Computed values

formula & symmetry & method & result & measured \\
\hline
KSrMo₂O₆ & I4̄m2 & r²SCAN+U & volumetric mass density 5.47 g/cm3 & - \\
Cs₂CrS₂ & Ibam & PBE & volumetric mass density 3.82 g/cm3; energy above the lowest-energy combination of other phases 62 meV atom⁻¹; cohesive energy 3.20 eV per atom & - \\
Na2FeF4 & Pbam & r²SCAN+U & volumetric mass density 3.43 g/cm3; energy above the lowest-energy combination of other phases -9 meV atom⁻¹ & - \\
Na₂SrCdAs₂ & Pmc2₁ & r²SCAN & volumetric mass density 4.38 g/cm3; energy above the lowest-energy combination of other phases -38 meV atom⁻¹; cohesive energy 2.62 eV per atom & - \\
Na₅Ge₄Cl & P4̄2m & PBE & volumetric mass density 2.59 g/cm3; energy above the lowest-energy combination of other phases 143 meV atom⁻¹; cohesive energy 2.53 eV per atom; total DOS at the Fermi energy 0.08 per eV per atom & - \\
Cs3Fe4F12 & Cm & r²SCAN+rVV10 & volumetric mass density 4.51 g/cm3; cohesive energy 4.40 eV per atom & - \\
NiRuAl2 & Fm-3m & r²SCAN & volumetric mass density 7.11 g/cm3; cohesive energy 5.27 eV per atom; total DOS at the Fermi energy 0.40 per eV per atom & - \\
hemimorphite (Zn₄Si₂O₇(OH)₂·H₂O) & - & r²SCAN+rVV10 & volumetric mass density 3.52 g/cm3; energy above the lowest-energy combination of other phases 17 meV atom⁻¹; cohesive energy 4.62 eV per atom & density 3.5 g/cm³ (hemimorphite, specific gravity of mineral) \\
KTaTe₃ & P6₃/mmc & r²SCAN & volumetric mass density 5.77 g/cm3; energy above the lowest-energy combination of other phases 37 meV atom⁻¹; cohesive energy 3.77 eV per atom; total DOS at the Fermi energy 0.34 per eV per atom & - \\
Ga₃O₃(PO₄) & R3m & PBE & volumetric mass density 4.62 g/cm3; energy above the lowest-energy combination of other phases 18 meV atom⁻¹; cohesive energy 4.98 eV per atom & density 4.843 g/cm³ (trigonal, calculated from X-ray cell) \\
MnAs₂O₆ & P4₂/mnm & r²SCAN+U & volumetric mass density 5.59 g/cm3; energy above the lowest-energy combination of other phases 189 meV atom⁻¹; total DOS at the Fermi energy 0.15 per eV per atom & - \\
RuSi3C2 & P-4m2 & r²SCAN & volumetric mass density 5.17 g/cm3; cohesive energy 5.90 eV per atom; total DOS at the Fermi energy 0.06 per eV per atom & - \\